Computed values

Compound, Case, Theory, Remark, Result
missing oxygen atom in amorphous In-Zn oxide with an In-to-Zn atomic ratio of 2:1, "realization no. 3 of the 168-atom cell, electron chemical potential at the CBM, atomic reference ½O₂", r2SCAN, a learned potential made the glass; not checked against measurements; corrected for the glass's own relaxation; a lower path may be missing, lowest formation energy plus long-range migration barrier (charge +2) 2.29 eV
interstitial H in a-InGaZnO₄ at a reduced density of 4.75 g/cm³, "realization no. 8 of the 168-atom cell, electron chemical potential at the CBM, atomic reference ½H₂", HISS, "a learned potential made the glass; the activation energy is too high, to judge by measurements", lowest formation energy plus long-range migration barrier (charge +1) 0.97 eV
V_O in amorphous In-Ga-Zn-O (In:Ga:Zn = 1:2:1 at. ratio), "realization no. 7 of the 171-atom cell, electron chemical potential at the CBM, atomic reference ½O₂", DD-PBE0, a learned potential made the glass; not checked against measurements, lowest formation energy plus long-range migration barrier (charge +2) 5.00 eV
"hydrogen interstitial defect in a-In-Zn-O, In/Zn = 1/3", "realization no. 5 of the 153-atom cell, electron chemical potential at the CBM, atomic reference ½H₂", HISS, "a learned potential made the glass; the activation energy is too high, to judge by measurements", lowest formation energy plus long-range migration barrier (charge +1) 0.50 eV
interstitial H in amorphous In-Ga oxide (In:Ga = 1:1), "180-atom sample no. 3, Fermi level at the conduction band minimum, against ½H2", HSE06 (relaxed in HSE06), "a learned potential made the glass; the activation energy is too high, to judge by measurements", lowest formation energy plus long-range migration barrier (charge +1) 0.44 eV
V_O in amorphous In-Ga-Zn-O (In:Ga:Zn = 1:3:2 at. ratio), "realization no. 2 of the 168-atom cell, electron chemical potential at the CBM, atomic reference ½O₂", r2SCAN, a learned potential made the glass; not checked against measurements, lowest formation energy plus long-range migration barrier (charge +2) 4.18 eV
missing oxygen atom in amorphous In-Ga oxide with an In-to-Ga atomic ratio of 3:1, "realization no. 5 of the 180-atom cell, electron chemical potential at the CBM, atomic reference ½O₂", HSE06 (relaxed in HSE06), a learned potential made the glass; not checked against measurements; corrected for the glass's own relaxation, lowest formation energy plus long-range migration barrier (charge +2) 2.57 eV
missing oxygen atom in amorphous Ga-Zn oxide with an Ga-to-Zn atomic ratio of 2:1, "realization no. 6 of the 168-atom cell, electron chemical potential at the CBM, atomic reference ½O₂", HSE06 (relaxed in HSE06), a learned potential made the glass; not checked against measurements, lowest formation energy plus long-range migration barrier (charge +2) 5.17 eV
"hydrogen interstitial defect in a-In-Ga-O, In/Ga = 1/2", "realization no. 8 of the 180-atom cell, electron chemical potential at the CBM, atomic reference ½H₂", DD-PBE0, "a learned potential made the glass; the activation energy is too high, to judge by measurements", lowest formation energy plus long-range migration barrier (charge +1) 1.16 eV
V_O in amorphous In-Ga-Zn-O (In:Ga:Zn = 1:1:4 at. ratio), "realization no. 4 of the 156-atom cell, electron chemical potential at the CBM, atomic reference ½O₂", DD-PBE0, a learned potential made the glass; not checked against measurements, lowest formation energy plus long-range migration barrier (charge +2) 4.78 eV
V_O in amorphous In-Ga-Zn-O (In:Ga:Zn = 2:1:2 at. ratio), "realization no. 2 of the 161-atom cell, electron chemical potential at the CBM, atomic reference ½O₂", HSE06, a learned potential made the glass; not checked against measurements, lowest formation energy plus long-range migration barrier (charge +2) 3.19 eV
an O vacancy in amorphous In-Ga oxide (In:Ga = 2:1), "180-atom sample no. 1, Fermi level at the conduction band minimum, against ½O2", r2SCAN, a learned potential made the glass; not checked against measurements, lowest formation energy plus long-range migration barrier (charge +2) 2.65 eV